DFT results

Crystal  Space group  Case  Theory  Remark  Result
orthorhombic NbTi2O5  #29  -  r2SCAN+U  -  volume 11.3 Å³ per atom
tetragonal Zr5BN4  #87  -  r2SCAN meta-GGA  -  formation energy -1.72 eV per atom
TaFe2AlC2  P63/mmc  -  r2SCAN meta-GGA  -  largest atomic moment 1.33 μB; magnetisation 0.00 T; size of the spin polarisation at Fermi level 0.00 %; lead of parallel spins over the best other order -45 meV per magnetic atom
tetragonal VAlO4  #82  -  r2SCAN meta-GGA  -  net magnetic moment 0.00 μB per atom
cubic HgMg6O8  #225  -  r2SCAN meta-GGA  -  density 5.04 g/cm³; energy above competing phases 179 meV/atom; cohesive energy 4.49 eV/atom
hexagonal NbKO2  #194  -  G0W0 with the Bethe-Salpeter equation (from r2SCAN)  estimated for the indirect exciton, with the direct one at 2.12 eV  calculated optical gap by G0W0 and the Bethe-Salpeter equation 1.81 eV
orthorhombic NbZrTe5  #63  without spin polarization  r2SCAN+rVV10  -  density 6.41 g/cm³; cohesive energy 4.28 eV/atom; states at Fermi level 0.258 per eV per atom
trigonal TcTi5La4O18  #147  -  HSE06 hybrid DFT  -  formation energy -3.21 eV per atom
monoclinic HfCoS3  #11  -  HSE06+D3  the magnetic order is undecided  net magnetic moment 0.00 μB per atom
triclinic Mn2As2Se5  #2  -  r2SCAN+rVV10  -  calculated least direct gap 0.42 eV
K3InAs2  Ibam  -  r2SCAN+rVV10  -  volume 32.9 Å³ per atom
tetragonal Fe4YCaSi4  #123  -  r2SCAN meta-GGA  -  shear modulus 65 GPa; Young's modulus 164 GPa
cubic Ta3Li6Cl13  #225  -  r2SCAN meta-GGA  -  shear modulus 6 GPa; Young's modulus 14 GPa
monoclinic MoNbGaO7  #8  -  r2SCAN+rVV10  -  volume 12.9 Å³ per atom
Ti3Cu  Pm-3n  -  r2SCAN meta-GGA  -  formation energy -0.05 eV per atom
tetragonal AgCu2Ir  #123  -  r2SCAN meta-GGA  the magnetic order is undecided  net magnetic moment 0.16 μB per atom
monoclinic CuAgCsF5  #15  -  r2SCAN+U+rVV10  -  shear modulus 15 GPa; Young's modulus 40 GPa
cubic CoMg2  #225  -  r2SCAN meta-GGA  -  largest atomic moment 1.88 μB; magnetisation 0.00 T; size of the spin polarisation at Fermi level 0.00 %; lead of parallel spins over the best other order -15 meV per magnetic atom
triclinic Te2S5  #2  -  r2SCAN+rVV10  -  volume 28.6 Å³ per atom
orthorhombic FeMn2Br6  #58  -  r2SCAN+rVV10  -  largest atomic moment 4.44 μB; magnetisation 0.00 T; lead of parallel spins over the best other order -62 meV per magnetic atom
trigonal CuYLa2O5  #157  -  r2SCAN meta-GGA  -  density 5.45 g/cm³; energy above competing phases 30 meV/atom; cohesive energy 6.53 eV/atom
tetragonal HfBa2O4  #139  -  r2SCAN meta-GGA  -  bulk modulus 120 GPa
MgMo2O7  Pa-3  -  r2SCAN meta-GGA  -  net magnetic moment 0.00 μB per atom
orthorhombic Mn2SrP2  #62  -  r2SCAN+rVV10  -  volume 20.1 Å³ per atom
tetragonal Ti4CrFeC4H2  #99  double counting: fixed, bands: r2scan, kelvin: 600  r2SCAN+DMFT at 600 K with a fixed double counting, paramagnetic  -  paramagnet's gap by DMFT 0.0 eV
HgCdO2  C2/m  -  r2SCAN+rVV10  -  bulk modulus 69 GPa
monoclinic IrAuO4  #12  -  r2SCAN meta-GGA  the magnetic order is undecided  largest atomic moment 0.25 μB; magnetisation 0.05 T; size of the spin polarisation at Fermi level 14 %; lead of parallel spins over the best other order 1 meV per magnetic atom
monoclinic V3As2O9  #4  -  r2SCAN+U  -  density 4.18 g/cm³; energy above competing phases 40 meV/atom
cubic Ti2CdS4  #227  -  r2SCAN meta-GGA  -  net magnetic moment 0.29 μB per atom
orthorhombic V5O6  #70  -  r2SCAN meta-GGA  -  volume 10.1 Å³ per atom
monoclinic As2Se3(40-1) slab  #12  -  r2SCAN+D4  -  surface energy 0.24 J/m²
monoclinic VCoNiO5  #15  -  r2SCAN+U  -  formation energy -1.66 eV per atom